Calculated properties

According to rVV10, VBrCl in P3m1 (remark: not the ground state; without LO-TO splitting) has a highest phonon wavenumber at q = 0 (without LO–TO splitting) of 247 cm-1.
According to r²SCAN, Sn₅SSe₃Te in R3m (+1.5% uniaxial deformation along [0001]) (remark: without LO-TO splitting) has a highest phonon wavenumber at q = 0 (without LO–TO splitting) of 207 cm-1.
According to GGA-PBEsol, TaTiW6 in Cmmm (remark: without LO-TO splitting) has a highest phonon wavenumber at q = 0 (without LO–TO splitting) of 307 cm-1.
According to r²SCAN, MgCdZn2O4 in P-42m (remark: without LO-TO splitting) has a highest phonon wavenumber at q = 0 (without LO–TO splitting) of 530 cm-1.
According to HSE, CuCo₂Al₃ in P4/mmm (remark: without LO-TO splitting) has a highest phonon wavenumber at q = 0 (without LO–TO splitting) of 402 cm-1.
According to MACE-MPA-0 (machine-learned potential), KIn₃Br₄ in Cmmm (remark: without LO-TO splitting) has a highest phonon wavenumber at q = 0 (without LO–TO splitting) of 104 cm-1.
At the MACE-MPA-0 (machine-learned potential) level, Mg₃Cd₃Se₅Te in P3m1 (-2.4% [0001] uniaxial strain, lateral dimensions fixed) (remark: without LO-TO splitting) shows a highest phonon wavenumber at q = 0 (without LO–TO splitting) of 291 cm-1.
According to HSE, K2CoF2Br2 in C2/m (remark: without LO-TO splitting) has a highest phonon wavenumber at q = 0 (without LO–TO splitting) of 467 cm-1.